stannite CdCu2SiTe4 [I-42m] by r2SCAN+rVV10 -> formation energy per atom -0.20 eV atom⁻¹
Nb2Ta2C3 [R-3m] by r2SCAN -> formation energy per atom -0.68 eV atom⁻¹